PET-OMat-S (machine-learned potential) run on Mg2FeCu7In2 (Cmm2), close pair finished: E(pair) − E(isolated defects) = -0.331 eV
r²SCAN run on Na4Ca2Ge2ICl11 (P1), close pair finished: E(pair) − E(isolated defects) = -0.002 eV
GGA-PBEsol run on La4Pt2Pd6Al7Ni (P-42m), far pair (remark: doubtful) finished: E(pair) − E(isolated defects) = -0.085 eV
PET-MAD-S 1.6 (machine-learned potential) run on Ru₇SSi₈ (P1), distant dopant pair finished: E(pair) − E(isolated defects) = 0.127 eV
PET-OMat-S (machine-learned potential) run on Ta5MoMn2Ga4C4 (Cm), far pair finished: E(pair) − E(isolated defects) = 0.050 eV
CHGNet 0.3.0 (machine-learned potential) run on Sr₆Y₃CdAg₅ (Cmmm), close dopant pair (remark: doubtful: it relaxed to a cell whose proportions differ from the given one's by over 8%) finished: E(pair) − E(isolated defects) = 0.018 eV
HSE run on Ta₈NiB₆ (Amm2), close dopant pair (remark: doubtful: it includes the strain energy of another functional's geometry) finished: E(pair) − E(isolated defects) = -0.663 eV
r²SCAN run on Rb₆In₅GeAs₆ (P1̄), dopant pair: middle (remark: doubtful) finished: E(pair) − E(isolated defects) = -0.036 eV
r2SCAN+rVV10 run on Mn₇VB₈ (Cc), distant dopant pair (remark: doubtful: it includes the strain energy of another functional's geometry) finished: E(pair) − E(isolated defects) = -0.041 eV
r²SCAN run on Ag₂Cd₄Tl₂S₇Cl (P1), dopant pair: middle finished: E(pair) − E(isolated defects) = -1.138 eV
GGA-PBEsol run on In₇PdSb₈ (P4̄m2), distant dopant pair (remark: doubtful) finished: E(pair) − E(isolated defects) = 0.018 eV
HSE run on Rb6Zr3S2F16 (P1), far pair (remark: doubtful: it includes the strain energy of another functional's geometry) finished: E(pair) − E(isolated defects) = -3.154 eV
OFR2 run on Ga₄B₄P₅TeSb₂ (P1), distant dopant pair (remark: doubtful: it includes the strain energy of another functional's geometry) finished: E(pair) − E(isolated defects) = 0.065 eV
GGA-PBEsol run on Cd₉Al₂Zn₁₃O₂₄ (Cm), close dopant pair (remark: doubtful: the reference from which the result counts may be unsound) finished: E(pair) − E(isolated defects) = 0.785 eV
PET-MAD-S 1.6 (machine-learned potential) run on Hf₃Zr₉Mo₃C₁₃F₂ (P1), distant dopant pair (remark: doubtful: the cell, or its vacuum, may be too small for this result) finished: E(pair) − E(isolated defects) = -0.216 eV
GGA-PBEsol run on In₆SnP₄As₂Sb (C2), distant dopant pair (remark: doubtful: the reference from which the result counts may be unsound) finished: E(pair) − E(isolated defects) = 0.047 eV
HSE run on Pd₇WAl₁₆ (P4/mmm), distant dopant pair (remark: doubtful: it includes the strain energy of another functional's geometry) finished: E(pair) − E(isolated defects) = -0.189 eV
HSE run on Ti4CoRu5Ir2Al4 (I4mm), close pair (remark: doubtful: it includes the strain energy of another functional's geometry) finished: E(pair) − E(isolated defects) = 0.210 eV
r2SCAN0 run on Mg₁₂CSe₁₁ (R3), distant dopant pair (remark: doubtful: it includes the strain energy of another functional's geometry) finished: E(pair) − E(isolated defects) = -0.281 eV
MACE-MPA-0 (machine-learned potential) run on Ag9AuSn4 (P-1), close pair finished: E(pair) − E(isolated defects) = 0.034 eV
optB88-vdW run on ZrMo3S7Cl (P1), middle pair (remark: doubtful: it includes the strain energy of another functional's geometry) finished: E(pair) − E(isolated defects) = 0.445 eV
r2SCAN+SOC run on Mg₂Zr₄In₉Pb (P1), distant dopant pair (remark: doubtful: it includes the strain energy of another functional's geometry) finished: E(pair) − E(isolated defects) = -0.078 eV
r²SCAN run on In₈BiAs₉ (P1), close dopant pair (remark: doubtful) finished: E(pair) − E(isolated defects) = 0.016 eV
r²SCAN run on In6Ga12As3Bi2Sb13 (P31m), middle pair (remark: doubtful: the reference from which the result counts may be unsound) finished: E(pair) − E(isolated defects) = -0.064 eV
PET-MAD-S 1.6 (machine-learned potential) run on Ti₄In₉Hg (Pm), distant dopant pair finished: E(pair) − E(isolated defects) = 0.067 eV
r²SCAN run on CaSb₇Te₆ (Pm), close dopant pair (remark: doubtful) finished: E(pair) − E(isolated defects) = 0.246 eV
r2SCAN-L run on Cd4GaP7 (P1), middle pair (remark: doubtful: it includes the strain energy of another functional's geometry) finished: E(pair) − E(isolated defects) = -0.225 eV
GGA-PBEsol run on Mg₃Pb₁₂Te₂S₁₀Se₃ (Cm), close dopant pair finished: E(pair) − E(isolated defects) = -0.098 eV